crystal  space group  system  functional  result
Sc6PtSn2  P31m  Cd_Sn, 1 out of 12  r2SCAN meta-GGA  substitution energy 1.3 eV
Mg2Ag2In  P4/mbm  (100) surface, 7.5 Å thick  r2SCAN meta-GGA  theoretical band gap 0.0 eV
SrAu2SnSe2S2  C2  -  GGA-PBEsol  density 6.557 g/cm³; mean distance to the nearest neighbour 2.459 Å; lattice constant a 10.08 Å; lattice constant b 8.174 Å; lattice constant c 6.619 Å; β of the conventional cell 130.2 °
AsSe2  C2/m  2D form, 3-layer  r2SCAN+D3(BJ)  electron affinity 4.1 eV